DFT results

[PET-OMat-S (machine-learned potential)] TiNbVN3 [Imm2]: volume = 9.9 A^3/atom
[GGA-PBEsol] Ru7Rh [Amm2]: volume = 13.3 A^3/atom
[MACE-MPA-0 (machine-learned potential)] ScInSi2O7 [C2]: volume = 12.2 A^3/atom
[GGA-PBEsol] TlYS2 [R-3m]: volume = 25.0 A^3/atom